{"compound": "clean Si(001)-2×1", "system": "band of the Si-H stretch of SiH3 bonded to C (the higher in wavenumber of 2 such; one mode per cell) at the reacting site after the step SiH4(g) → SiH3* + H* (at the two atoms of one dimer (bare Si and bare C)), 2.4 nm² cell", "method": "r2SCAN+rVV10", "remark": "not checked against measurements; this method's intensities are noisy on Si and Ge, and weak ones by twofold or more; the structure has an imaginary mode, so may not be a minimum; the product may have lower forms", "IR intensity per cell with the field normal to the surface [km/mol]": 31}
{"compound": "amorphous In-Ga-Zn oxide (In:Ga:Zn = 3:1:2)", "system": "O atom (bonded to 2 In and 1 Ga; 2.78 Å from the defect) at interstitial H (charge -1; as H on metal; nearest metals Zn at 1.8 Å, In at 1.9 Å, In at 2.8 Å, Zn at 3.1 Å and Ga at 3.3 Å)", "method": "HSE06 on r2SCAN geometries", "remark": "such values missed their lab check; a learned potential made the glass; usually not the lowest form at this charge", "NQCC C_Q for ¹⁷O [MHz]": 4.95}
{"compound": "reaction SOCl(g) → SO(g) + Cl(g)", "method": "r2SCAN-D4//ωB97X-D3(BJ)", "remark": "not checked against measurements", "dissociation energy at 0 K [eV]": 2.46}
{"compound": "(101)-oriented α-cristobalite SiO₂ with a single-silanol surface concentration of 4.9 × 10¹⁴ cm⁻²", "system": "Cl atom (in Cl2HHfO; bonded to Hf; one of 2 alike) of the adsorbed product of the step O-HfCl3* + H2O → O-HfCl2(OH)* + HCl (earlier: HfCl4 binds at O-H and loses Cl as HCl), surface coverage 0.61 nm⁻²", "method": "r2SCAN on r2SCAN+rVV10 geometries", "remark": "the product may have lower forms", "net Bader charge of the chlorine atom in the ground state [e]": -0.62, "net Bader charge of the core-ionized chlorine atom, core-hole charge included [e]": 0.11, "gain in QTAIM electron population of the adsorbate due to the core hole (exaggerates the charge transfer)": 0.16, "max–min spread in initial-state Cl 2p3/2 chemical shifts among like atoms [eV]": 0.17}
{"compound": "Ca-doped zincblende Al₀.₆₇Sc₀.₃₃N (18.8% cation substitution) with charge-compensating vacancies on 6.25% of the N sites", "system": "fully relaxed, single Al₂₃Sc₁₆Ca₉N₄₅ SQS", "method": "DFT (PBEsol)", "remark": "not checked against measurements", "unit-cell parameter a [angstrom]": 4.678}
{"compound": "fragmentation of adsorbed CH₃C(CH)NCCH₂ into CH₃CCH and CH₂CN adspecies on Si-terminated CoSi₂(111)", "method": "optB88-vdW//rev-vdW-DF2", "remark": "the same calculation in rev-vdW-DF2 missed its lab check", "reaction barrier measured from the adsorbed reactant [eV]": 1.19}
{"compound": "Cu(111) (clean surface)", "system": "Ge atom (bonded to 3 H, and to 3 Cu of the surface; one of 2 alike) of intact adsorbed Ge2H6, surface coverage 1.14 nm⁻²", "method": "PBEsol ΔSCF on r2SCAN+rVV10 geometries", "remark": "its lab check passed, but had no case like this; partly dissociated, with a bond stretched by over 18%; a 3p hole stands in for the 3d one; at best metastable, as a reacted form is lower", "Ge 3d5/2 binding energy (referenced to the Fermi level, calibrated to one measured line) [eV]": 29.47}
{"compound": "Hf-substituted perovskite SrTiO₃ (5 Hf on Ti sites per 8 formula units)", "system": "1 SQS cell, unstressed, sp. gr. P1, apc ≤ bpc ≤ cpc, monodomain, 0 K, const. strain", "method": "DFT-LDA", "remark": "the same calculation in r2SCAN+rVV10 missed its lab check; the cell is polar, so this may be a frozen ferroelectric's response; omits the quantum motion that keeps real SrTiO3 non-polar", "Tr(ε_static)/3": 46.8, "total (electronic + ionic) dielectric constant along a": 43.6, "static relative permittivity along the b axis": 46.2, "c-axis static dielectric constant": 50.6}
{"compound": "amorphous HfO₂ with 6.7 OH/nm²", "system": "reaction C3H9Si* + H2O → C3H10OSi + H* at a full inhibitor layer of chlorotrimethylsilane (bound by SiMe3Cl + H* → SiC3H9* + HCl; 2.5 per nm²), cell footprint 1.19 nm², gas pressure set to 10 Pa", "method": "transition-state theory on rev-vdW-DF2//r2SCAN+rVV10", "remark": "r2SCAN+rVV10 missed its lab check on layers' densities and losses; one patch of a glass that a learned potential made; with estimated vibrations", "lg(r_net / s⁻¹) per site, competing pathways excluded, T = 150 °C": -14.0, "lg(r_net / s⁻¹) per site, competing pathways excluded, T = 250 °C": -11.3, "lg(r_net / s⁻¹) per site, competing pathways excluded, T = 350 °C": -9.4, "lg(r_net / s⁻¹) per site, competing pathways excluded, T = 450 °C": -8.0}
{"compound": "gas-phase reaction [Ge(OiPr)2]2 → 2 Ge(OiPr)2", "method": "r2SCAN-D4//PBE0-D3(BJ)", "remark": "not checked against measurements", "ΔH_diss(298 K) [kJ/mol]": 100.6}
{"compound": "silyl-transfer reaction Ti(CH₃)Cl₃ + Si₂H₆ → Ti(SiH₃)Cl₃ + SiH₃CH₃ in the gas phase", "method": "ωB97X-D3(BJ)", "ΔrS(298 K, 1 bar) [J/(mol K)]": 0.8, "ZPE contribution to the enthalpy of reaction [kJ/mol]": 4.5}
{"compound": "gas-phase abstraction Rh(cod)Cp + CH3 → Rh(cyclo[CH2CH2CHCHCH2CHCHCH])Cp + CH4", "system": "cod: 1,5-cyclooctadiene", "method": "ωB97X-D3(BJ)", "ΔrS(298 K, 1 bar) [J/(mol K)]": 1.8, "ZPE contribution to the enthalpy of reaction [kJ/mol]": 2.3}
{"compound": "fluorinated (1̄11)-oriented slab of monoclinic HfO₂ with 18.3 × 10¹⁴ fluorine atoms per cm²", "system": "reaction Hf(acac)2* + F* + Hacac(g) → Hf(acac)3* + HF(g) at a top Hf atom (originally bonded to already come out onto the surface, 6.3 Å from its site, and has 6 F), restructured surface, 1.31 nm² supercell", "method": "HSE06-D3(BJ)//r2SCAN+rVV10", "remark": "not checked against measurements; crowded by its periodic images; the surface has many rebuilt forms, and lower ones may exist; the surface is metastable, as it has a lower form", "reaction energy of the ligand's uptake [eV]": -0.15}
{"compound": "the gas-phase dissociative ionization e⁻ + IrCp(CO)(NCMe) → IrCp(CO)⁺ + MeCN + 2 e⁻", "system": "NCMe: acetonitrile", "method": "r2SCAN-D4//ωB97X-D3(BJ)", "remark": "not checked against measurements", "thermochemical reaction threshold ΔE(0 K) [eV]": 8.77}
{"compound": "clean TiN(100)", "system": "reaction [C4H9O3P]H* + MoO2Cl2 → [C4H9O3P]MoO2Cl* + HCl at a full inhibitor layer of butylphosphonic acid (bound by BuPO3H2 → PC4H10O3* + ½ H2; 5.6 per nm²), less one molecule per cell,, supercell area of 1.78 nm²", "method": "rev-vdW-DF2//r2SCAN+rVV10", "remark": "not checked against measurements", "reaction energy from the separated reactants to the adsorbed products [eV]": 0.04, "reaction energy including product desorption, relative to the separated reactants [eV]": 0.01}
{"compound": "Cl-covered Si(001)-2×1", "system": "reaction SiH4(g) + Cl* → SiH3* + HCl(g) (exchange with a surface group; the two bonds swap partners) at a surface Ge atom next to Si, 2.36 nm² cell", "method": "r2SCAN+rVV10", "remark": "not checked against measurements; a higher saddle may lie on the way; other bonds change too; the saddle covers only a later part of the step", "forward reaction barrier from the adsorbed state [eV]": 1.59, "transition state energy with respect to the isolated reactants [eV]": 1.46, "reverse barrier from the adsorbed products [eV]": 1.13}
{"compound": "amorphous MoO3 with 4.1 OH per nm² (a model of molybdenum's native oxide)", "system": "reaction O-H* + Hf(NMe2)4 → O-Hf(NMe2)3* + HNMe2 (Hf(NMe2)4 = tetrakis(dimethylamido)hafnium) at a full inhibitor layer of acetic acid (bound by AcOH + OH* → C2H3O2* + H2O; 4.1 per nm²), less one molecule per cell,, 1.46 nm² cell, gas at 10 Pa", "method": "transition-state theory on r2SCAN+rVV10", "remark": "not checked against measurements; a structure isn't fully relaxed; one patch of a glass that a learned potential made; the reference layer relaxed to a lower form; with estimated vibrations", "Arrhenius activation energy of the gaseous product's desorption step, 250 °C [eV]": 0.83, "log10(A_des / s⁻¹) for the gaseous product at 250 °C": 18.8, "lg(k_des/s⁻¹) for gaseous product desorption, T = 250 °C": 10.8}
{"compound": "reaction NH₂Br(g) → NH₂(g) + Br(g)", "method": "ωB97M-V//ωB97X-D3(BJ)", "remark": "not checked against measurements", "dissociation energy at 0 K [eV]": 2.10}
{"compound": "CH₃OH adsorbed on the Rh (111) facet", "method": "r2SCAN+rVV10//rev-vdW-DF2", "remark": "the same calculation in rev-vdW-DF2 missed its lab check on binding energies; the slab's lower magnetic state isn't used", "free energy of adsorption with harmonic vibrational contributions at 200 °C and 10 Pa [eV]": 0.35, "free energy of adsorption with harmonic vibrational contributions at 300 °C and 10 Pa [eV]": 0.58, "free energy of adsorption with harmonic vibrational contributions at 400 °C and 10 Pa [eV]": 0.81}
{"compound": "amorphous indium gallium zinc oxide (In:Ga:Zn = 2:2:1 in atomic ratio) with interstitial hydrogen", "system": "site-averaged", "method": "HISS", "remark": "a learned potential made the glass; not checked against measurements; some of its traps are shallow in r2SCAN, and may ionise in a larger cell", "E(OH beside 2 trapped e⁻) − E(hydride) at charge -1 [eV]": -0.40}
{"compound": "HfO₂ in the tetragonal P42/nmc structure with Mg replacing 3.12% of the cations, charge-balanced by vacancies on 1.56% of the O sites", "system": "in-plane lattice fixed to the polar phase's (111) plane at -1% biaxial strain, most stable orientation of this phase, one Hf₃₁MgO₆₃ special quasirandom structure", "method": "r2SCAN meta-GGA", "remark": "not checked against measurements; the tetragonal cell is distorted, and is tetragonal only on average", "shortest pseudocubic lattice parameter [angstrom]": 5.079, "second-longest pseudocubic lattice parameter [angstrom]": 5.079, "maximum pseudocubic lattice parameter [angstrom]": 5.148}
{"compound": "Sr₂Pb₃", "space_group": "P4/mbm, tetragonal", "system": "relaxed using the r2SCAN functional", "method": "HSE06 hybrid DFT", "ballistic conductance per unit area across the (001) plane [×10¹⁵ S/m²]": 0.266, "ballistic conductance per unit area across the (100) plane [×10¹⁵ S/m²]": 0.345, "ballistic conductance per unit area across the (110) plane [×10¹⁵ S/m²]": 0.324, "ballistic conductance per unit area across the (101) plane [×10¹⁵ S/m²]": 0.345, "ballistic conductance per unit area across the (111) plane [×10¹⁵ S/m²]": 0.354}
{"compound": "4H-SiC", "space_group": "P6₃mc, hexagonal", "system": "Ni_Si defect, lattice site of multiplicity 2 and Wyckoff letter b, bonded to 4 C, bond lengths averaging 1.89 Å", "method": "r2SCAN meta-GGA", "closest nickel–carbon distance, charge state +2 [angstrom]": 1.90, "displacement of Ni from the lattice site in charge state +2 [angstrom]": 0.03, "closest nickel–carbon distance, charge state +1 [angstrom]": 1.92, "displacement of Ni from the lattice site in charge state +1 [angstrom]": 0.03, "closest nickel–carbon distance, charge state 0 [angstrom]": 1.94, "displacement of Ni from the lattice site in charge state 0 [angstrom]": 0.01}
{"compound": "amorphous indium gallium zinc oxide with an atomic ratio of In:Ga:Zn = 1:3:2", "system": "Ga atom (neighbours O at 1.80, 1.83 and 1.90 Å; H at 1.72 Å; nearest metal Ga at 3.16 Å; 1.72 Å from the defect) at an O vacancy holding one H (charge +1; as H on metal; the missing O was bonded to 2 Ga and 1 Zn; nearest metals Ga at 1.9 Å, Zn at 1.9 Å, Ga at 2.4 Å, Ga at 3.7 Å and Zn at 3.9 Å)", "method": "r2SCAN ΔSCF", "remark": "not checked against measurements; a learned potential made the glass; without the cell's charged background, about 0.2 eV higher per unit of positive charge", "Ga 2p core-level binding energy shift relative to the Ga average in the defect-free film [eV]": 0.15}
{"compound": "isolated Li⁰–Te⁰ atom pair", "system": "lowest state found, E_int/Vnn, with Vnn the nuclear repulsion energy", "method": "scalar-relativistic r2SCAN", "remark": "not checked against measurements", "ratio of the interatomic potential to the unscreened nuclear Coulomb repulsion at 0.8 Å": 0.0303, "ratio of the interatomic potential to the unscreened nuclear Coulomb repulsion at 0.9 Å": 0.0218, "ratio of the interatomic potential to the unscreened nuclear Coulomb repulsion at 1 Å": 0.0160, "ratio of the interatomic potential to the unscreened nuclear Coulomb repulsion at 1.1 Å": 0.0119, "ratio of the interatomic potential to the unscreened nuclear Coulomb repulsion at 1.2 Å": 0.00890, "ratio of the interatomic potential to the unscreened nuclear Coulomb repulsion at 1.3 Å": 0.00657}
{"compound": "isolated W atom on suspended defect-free single-layer 2H-MoS₂, strained 6% biaxially in tension", "method": "HSE06+rVV10 on r2SCAN+rVV10 geometries", "remark": "the same calculation in r2SCAN+rVV10 missed its lab check", "Eb at the lowest-energy site, relative to the free atom (positive = bound) [eV]": 5.98, "ΔETS for atom permeation, referenced to the gas-phase atom [eV]": -3.46}
{"compound": "freestanding (110)-oriented monoclinic ZrO₂ (P21/c) thin film with a thickness of 8 cation layers", "system": "surface loading of 3 H₂O for every 39 Å² of each face", "method": "r2SCAN on r2SCAN+rVV10 geometries", "remark": "not checked against measurements; sensitive to the arrangement of H", "magnitude of the vacuum-level offset between the two faces [eV]": 0.01}
{"compound": "bare Ru(0001) slab", "system": "reaction Ta(NtBu)(NMe2)3 → Ta(NtBu)(NMe2)2* + NMe2* (Ta(NtBu)(NMe2)3 = (tert-butylimido)tris(dimethylamido)tantalum) at a full inhibitor layer of (dimethylamino)trimethylsilane (bound by SiMe3(NMe2) → SiC5H14N* + ½ H2; 1.9 per nm²), less one molecule per cell,, supercell area of 1.57 nm²", "method": "optB88-vdW//r2SCAN+rVV10", "remark": "not checked against measurements; an unconfirmed saddle", "TS energy relative to separated reactants [eV]": -1.75, "transition-state energy relative to the adsorbed state [eV]": 0.19, "change in transition-state energy due to the inhibitor (inhibited − uninhibited, most favorable site on each) [eV]": 1.18}
{"compound": "the gas-phase reaction Zr(NEt2)4 + H2S → Zr(NEt2)3(SH) + HNEt2", "method": "PBE0-D3(BJ)", "remark": "not checked against measurements", "ΔH(298 K) of reaction [kJ/mol]": -60.4, "ΔS_rxn at 298 K and 1 bar [J/(mol K)]": 30}
{"compound": "single Ag adatom on a monolayer of Ag adopting the in-plane lattice of W(110)", "method": "transition-state theory on RPBE with r2SCAN+rVV10's prefactor", "remark": "not checked against measurements; the clean slab's structure differs between functionals; the added element's arrangement is assumed; only a scale, as the barrier is under 3 kT", "rate constant k_hop(400 °C) per path, easiest direction [s⁻¹]": 8.7e+10}
{"compound": "non-crystalline Ga₂O₃", "system": "O atom (bonded to 3 Ga; 2.88 Å from the defect) at interstitial H (charge -1; as a hydroxyl; nearest metals Ga at 2.6 Å, Ga at 2.6 Å, Ga at 2.8 Å, Ga at 2.9 Å and Ga at 3.1 Å)", "method": "r2SCAN meta-GGA", "remark": "not checked against measurements; a learned potential made the glass; metals trap two of the electrons, and in HSE06 such forms are almost never as stable as charge +1; includes a lasting rearrangement of the glass; without the cell's charged background, about 0.2 eV higher per unit of positive charge; with the core hole its sign may differ", "initial-state O 1s core-level shift (CLS) from the mean O binding energy in the defect-free film [eV]": 0.21, "O 1s BE shift (initial state only, same atom, defective minus pristine) [eV]": -0.19}
{"compound": "reaction Mo(N(CH3)2)4* → Mo(N(CH3)2)3* + N(CH3)2* on Mo(110) precovered with 11.4 H per nm²", "system": "A = 1.75 nm²", "method": "rev-vdW-DF2", "TS Mo···N distance (bond cleavage) [angstrom]": 2.74, "TS imaginary mode frequency with a frozen slab (absolute value) [cm^-1]": 69, "net Bader charge on the adsorbate in the activated complex [e]": -0.68, "ΔZPE‡ (forward) [eV]": -0.03}